Calculated properties

Crystal  Symmetry  Case  Method  Remark  Substitution energy [eV]
Ti4Nb4Rh  I4/mmm  Ta substituting for Nb, 1 in 12  r2SCAN+SOC  doubtful: it includes the strain energy of another functional's geometry  0.08
ScGa₂Al₃N₆  No. 156  phosphorus atom occupying a nitrogen lattice site (P_N) (site 4 of 6), on 1 of 18 sublattice sites  MACE-MPA-0 (machine-learned potential)  -  2.54
YbAu₂  No. 139  hafnium atom occupying an ytterbium lattice site (Hf_Yb), on 1 of 9 sublattice sites  r2SCAN  doubtful  0.67
Hf2Zr2SSe7  P3m1  Te substituting for Se (site 2 of 7), 1 in 28  optB88-vdW  doubtful: it includes the strain energy of another functional's geometry  0.77
Mg2ZnO3  I4/mmm  H substituting for O (next to 2 Mg and 4 Zn), 1 in 15  SevenNet-0 (machine-learned potential)  -  4.29
BaAg4As2  P42/mnm  Si substituting for As, 1 in 8  PBEsol  -  0.70
HfTi₃C₂N₂  No. 123  tin atom occupying a titanium lattice site (Sn_Ti) (next to 4 C and 2 N), on 1 of 12 sublattice sites  r2SCAN  -  6.19
NaNb₃O₈ (sodium triniobate)  No. 59  tantalum atom occupying a niobium lattice site (Ta_Nb) (4-fold site), on 1 of 12 sublattice sites  PBEsol  doubtful: two programs disagree under PBEsol  -0.54